Calculated properties

Q: What does r2SCAN give for a (0 0 1) slab of K2NiF4-type SRO214?
A: The ΔE_ads of undissociated H₂ at the r²SCAN level is -0.17 eV.

Task: estimate the r2SCAN result for a (1 0 0) slab of Ba₇Nb₂O₁₂ (barium niobium oxide) (space group P2/c, no. 13).
Answer: ΔE_ads of undissociated H₂ at the r²SCAN level -0.12 eV

Q: What does r2SCAN give for a (0 0 1) slab of KW₃Te₃ (potassium tungsten telluride) (space group Pnma, no. 62)?
A: The ΔE_ads of undissociated H₂ at the r²SCAN level is -0.07 eV.

Q: What does r2SCAN give for the (2-1-14) surface of Ba21OSe6S8F12 (space group P31m)?
A: The ΔE_ads of undissociated H₂ at the r²SCAN level is -0.09 eV.

Task: estimate the r2SCAN result for a (1 1 0) slab of Nb₅Sb₄ (niobium antimonide) (space group I4/m, no. 87).
Answer: ΔE_ads of undissociated H₂ at the r²SCAN level -0.34 eV

Q: What does r2SCAN give for a (1 0 0) slab of BaTi₆O₁₂ (barium titanium oxide) (space group I4/m, no. 87)?
A: The ΔE_ads of undissociated H₂ at the r²SCAN level is -0.11 eV.

Task: estimate the r2SCAN result for the (110) surface of La3Sb2Se3 (space group P4/nmm).
Answer: ΔE_ads of undissociated H₂ at the r²SCAN level -0.14 eV

Task: estimate the r2SCAN result for the (01-18) surface of RhPdCu2ZnAl3 (space group R3m).
Answer: ΔE_ads of undissociated H₂ at the r²SCAN level -0.31 eV

Task: estimate the r2SCAN result for a (01-12) slab of Ti₄V₂O₉ (titanium vanadium oxide) (space group P-3c1, no. 165).
Answer: ΔE_ads of undissociated H₂ at the r²SCAN level -0.33 eV

Q: What does r2SCAN give for the (0001) surface of Ni2Cu3Zn4Sn (space group R3m)?
A: The ΔE_ads of undissociated H₂ at the r²SCAN level is -0.13 eV.

Q: What does r2SCAN give for a (1 0 0) slab of ZnTaNbO₆ (zinc tantalum niobium oxide) (space group C2/m, no. 12)?
A: The ΔE_ads of undissociated H₂ at the r²SCAN level is -0.17 eV.

Task: estimate the r2SCAN result for the (100) surface of CaGa4O7 (space group C2/c).
Answer: ΔE_ads of undissociated H₂ at the r²SCAN level -0.12 eV

Q: What does r2SCAN give for the (01-111) surface of La5Au2Bi3Sb2 (space group R3m)?
A: The ΔE_ads of undissociated H₂ at the r²SCAN level is -0.12 eV.

Task: estimate the r2SCAN result for a (11-20) slab of CuAl₂Cr₃S₈ (copper aluminum chromium sulfide) (space group R3m, no. 160).
Answer: ΔE_ads of undissociated H₂ at the r²SCAN level -0.18 eV

Q: What does r2SCAN give for a (01-12) slab of yttrium(III) oxide (Y₂O₃) (space group R-3c, no. 167)?
A: The ΔE_ads of undissociated H₂ at the r²SCAN level is -0.16 eV.

Q: What does r2SCAN give for a (10-11) slab of RbCrO₂ (rubidium chromium oxide) (space group R-3m, no. 166)?
A: The ΔE_ads of undissociated H₂ at the r²SCAN level is -0.14 eV.